DFT results

Formula; System; Functional; Remark; Result
substrate-free Hf0.5Zr0.5O2 film 4 cation layers thick, cut parallel to the (001) plane of the monoclinic P21/c crystal; Hf and Zr in alternate planes, with 2 H2O taken up on each face per 27 Å² cell; r²SCAN+rVV10; "not checked against measurements; sensitive to the arrangement of H"; "mean cation Bader charge in cation layer 1 (counted from the face with the higher vacuum level) 2.66 e; mean cation Bader charge in cation layer 2 (counted from the face with the higher vacuum level) 2.66 e; mean cation Bader charge in cation layer 3 (counted from the face with the higher vacuum level) 2.66 e; mean cation Bader charge in cation layer 4 (counted from the face with the higher vacuum level) 2.66 e"
a free-standing (011) film of 8 cation layers cut from monoclinic (P21/c) ZrO2; with 1 NH3 taken up on each face per 38 Å² cell; r²SCAN+rVV10; not checked against measurements; "mean cation Bader charge in cation layer 1 (counted from the surface, mean of both faces) 2.64 e; mean cation Bader charge in cation layer 2 (counted from the surface, mean of both faces) 2.66 e; mean cation Bader charge in cation layer 3 (counted from the surface, mean of both faces) 2.68 e; mean cation Bader charge in cation layer 4 (counted from the surface, mean of both faces) 2.67 e"
a free-standing (101) film of 8 cation layers cut from polar orthorhombic (Pca21) HfO2; polar axis c, with 1 × (NH2⁻ added on the positive face and H⁺ added on the negative face) per 36 Å² cell; r²SCAN+rVV10; not checked against measurements; "mean cation Bader charge in cation layer 1 (counted from the polarization's positive face) 2.59 e; mean cation Bader charge in cation layer 2 (counted from the polarization's positive face) 2.64 e; mean cation Bader charge in cation layer 3 (counted from the polarization's positive face) 2.67 e; mean cation Bader charge in cation layer 4 (counted from the polarization's positive face) 2.66 e; mean cation Bader charge in cation layer 5 (counted from the polarization's positive face) 2.66 e; mean cation Bader charge in cation layer 6 (counted from the polarization's positive face) 2.66 e"